compound  space group  method  calculated HOMO-LUMO gap [eV]
ordered GaP₀.₂₅As₀.₃₇₅Sb₀.₃₇₅  Pm, monoclinic  SOGGA11  0.000